lutetium nickel oxide (Lu2NiO4) (P-1) | r²SCAN+U | cell volume per atom 11.7 Å³ per atom